First-principles data

| crystal | symmetry | system | theory | result |
|---|---|---|---|---|
| LaCuAl | No. 187 | - | optB88-vdW | elastic stiffness coefficient c$_{13}$ 48.61 GPa; elastic stiffness coefficient c$_{33}$ 61.45 GPa; elastic stiffness coefficient c$_{44}$ 15.76 GPa; Voigt-Reuss-Hill Poisson ratio ν$_{VRH}$ 0.352; longitudinal sound speed in the polycrystalline material 4.011 km s⁻¹; polycrystalline transverse sound velocity 1.919 km s⁻¹ |
| AlO | P41212 | - | GGA-PBEsol | elastic stiffness coefficient c$_{13}$ 78.46 GPa; elastic stiffness coefficient c$_{33}$ 207.8 GPa; elastic stiffness coefficient c$_{44}$ 45.58 GPa; Voigt-Reuss-Hill Poisson ratio ν$_{VRH}$ 0.332 |
| RuGe | No. 191 | on the lattice of FeGe | r²SCAN | elastic stiffness coefficient c$_{13}$ 178.8 GPa; elastic stiffness coefficient c$_{33}$ 374.5 GPa; elastic stiffness coefficient c$_{44}$ 73.86 GPa; largest atomic spin magnetic moment 0.884 μB; Voigt-Reuss-Hill Poisson ratio ν$_{VRH}$ 0.386; longitudinal sound speed in the polycrystalline material 6.390 km s⁻¹ |
| Ca$_{3}$BeN$_{2}$O | No. 123 | - | HSE | elastic stiffness coefficient c$_{13}$ 50.27 GPa; elastic stiffness coefficient c$_{33}$ 223.4 GPa; elastic stiffness coefficient c$_{44}$ 26.99 GPa; Voigt-Reuss-Hill Poisson ratio ν$_{VRH}$ 0.285; longitudinal sound speed in the polycrystalline material 7.538 km s⁻¹; polycrystalline transverse sound velocity 4.136 km s⁻¹ |
| TaAu | No. 123 | - | HSE | elastic stiffness coefficient c$_{13}$ 156.2 GPa; elastic stiffness coefficient c$_{33}$ 318.4 GPa; elastic stiffness coefficient c$_{44}$ 124.7 GPa; Voigt-Reuss-Hill Poisson ratio ν$_{VRH}$ 0.322; longitudinal sound speed in the polycrystalline material 4.223 km s⁻¹; polycrystalline transverse sound velocity 2.166 km s⁻¹ |
| Mg$_{2}$LuSbO$_{6}$ | No. 146 | on the lattice of Mg2ScSbO6 | GGA-PBEsol | elastic stiffness coefficient c$_{13}$ 117.8 GPa; elastic stiffness coefficient c$_{33}$ 260.7 GPa; elastic stiffness coefficient c$_{44}$ 97.64 GPa; Voigt-Reuss-Hill Poisson ratio ν$_{VRH}$ 0.290; longitudinal sound speed in the polycrystalline material 6.693 km s⁻¹; polycrystalline transverse sound velocity 3.637 km s⁻¹ |
| Fe$_{4}$Co$_{5}$ | No. 139 | - | r²SCAN | elastic stiffness coefficient c$_{13}$ 141.6 GPa; elastic stiffness coefficient c$_{33}$ 300.8 GPa; elastic stiffness coefficient c$_{44}$ 143.0 GPa; largest atomic spin magnetic moment 2.971 μB; Voigt-Reuss-Hill Poisson ratio ν$_{VRH}$ 0.260; longitudinal sound speed in the polycrystalline material 6.373 km s⁻¹ |
| Mn2Ir4GaAl | P4/mmm | - | LDA | elastic stiffness coefficient c$_{13}$ 234.1 GPa; elastic stiffness coefficient c$_{33}$ 349.5 GPa; elastic stiffness coefficient c$_{44}$ 158.1 GPa; largest atomic spin magnetic moment 3.355 μB; orbital magnetic moment μ$_{L}$ of the most magnetic species 0.108 μB; Voigt-Reuss-Hill Poisson ratio ν$_{VRH}$ 0.329 |
| Pd$_{2}$CuSn | No. 123 | - | r²SCAN | elastic stiffness coefficient c$_{13}$ 138.9 GPa; elastic stiffness coefficient c$_{33}$ 205.2 GPa; elastic stiffness coefficient c$_{44}$ 62.58 GPa; Voigt-Reuss-Hill Poisson ratio ν$_{VRH}$ 0.356; longitudinal sound speed in the polycrystalline material 4.590 km s⁻¹; polycrystalline transverse sound velocity 2.169 km s⁻¹ |
| Zr2GaB | R-3m | - | HSE | elastic stiffness coefficient c$_{13}$ 81.41 GPa; elastic stiffness coefficient c$_{33}$ 119.1 GPa; elastic stiffness coefficient c$_{44}$ 70.93 GPa; Voigt-Reuss-Hill Poisson ratio ν$_{VRH}$ 0.277; longitudinal sound speed in the polycrystalline material 5.483 km s⁻¹; polycrystalline transverse sound velocity 3.046 km s⁻¹ |
| Mg$_{2}$AgAlSe$_{4}$ | No. 121 | - | r²SCAN | elastic stiffness coefficient c$_{13}$ 46.67 GPa; elastic stiffness coefficient c$_{33}$ 63.99 GPa; elastic stiffness coefficient c$_{44}$ 24.73 GPa; Voigt-Reuss-Hill Poisson ratio ν$_{VRH}$ 0.351; longitudinal sound speed in the polycrystalline material 4.361 km s⁻¹; polycrystalline transverse sound velocity 2.087 km s⁻¹ |
| Co$_{2}$Ir$_{4}$GaAl | No. 123 | - | r2SCAN+rVV10 | elastic stiffness coefficient c$_{13}$ 209.6 GPa; elastic stiffness coefficient c$_{33}$ 373.1 GPa; elastic stiffness coefficient c$_{44}$ 144.1 GPa; largest atomic spin magnetic moment 2.298 μB; orbital magnetic moment μ$_{L}$ of the most magnetic species 0.113 μB; Voigt-Reuss-Hill Poisson ratio ν$_{VRH}$ 0.322 |
| Hg$_{2}$SnSiP$_{4}$ | No. 82 | - | r²SCAN | elastic stiffness coefficient c$_{13}$ 59.38 GPa; elastic stiffness coefficient c$_{33}$ 103.9 GPa; elastic stiffness coefficient c$_{44}$ 50.99 GPa; Voigt-Reuss-Hill Poisson ratio ν$_{VRH}$ 0.283; longitudinal sound speed in the polycrystalline material 4.554 km s⁻¹; polycrystalline transverse sound velocity 2.506 km s⁻¹ |
| TlHF$_{2}$ | No. 194 | - | HSE | elastic stiffness coefficient c$_{13}$ 17.39 GPa; elastic stiffness coefficient c$_{33}$ 32.03 GPa; elastic stiffness coefficient c$_{44}$ 2.20 GPa; Voigt-Reuss-Hill Poisson ratio ν$_{VRH}$ 0.416; longitudinal sound speed in the polycrystalline material 2.249 km s⁻¹ |
| GeS2 | P3121 | - | r²SCAN | elastic stiffness coefficient c$_{13}$ 13.66 GPa; elastic stiffness coefficient c$_{33}$ 98.18 GPa; elastic stiffness coefficient c$_{44}$ 21.68 GPa; Voigt-Reuss-Hill Poisson ratio ν$_{VRH}$ 0.280; longitudinal sound speed in the polycrystalline material 4.073 km s⁻¹; polycrystalline transverse sound velocity 2.250 km s⁻¹ |
| trigonal CoCsH<sub>6</sub>Zn | P312 | - | r²SCAN | elastic stiffness coefficient c$_{13}$ 13.86 GPa; elastic stiffness coefficient c$_{33}$ 69.77 GPa; elastic stiffness coefficient c$_{44}$ 8.95 GPa; Voigt-Reuss-Hill Poisson ratio ν$_{VRH}$ 0.302; longitudinal sound speed in the polycrystalline material 3.956 km s⁻¹; polycrystalline transverse sound velocity 2.106 km s⁻¹ |